Q: What does HSE06 give for a tin atom occupying a gallium lattice site next to a vacant gallium site (Sn_Ga–Va_Ga) in gallium arsenide (GaAs) (charge 0, spin 1, about Cs symmetry, nucleus: As with 4 Ga at 2.45 to 2.47 Å, 7.87 Å from the atom with the most spin, mean of 2 alike) (remark: probably depends on the cell's size; the isotropic part lacks core polarization; in a test radical the isotropic part was over 25% off the all-electron value)?
A: The A_iso(⁷⁵As) is 4.98 MHz and the ⁷⁵As anisotropic hyperfine constant b (A∥ = a + 2b) is 8.34 MHz.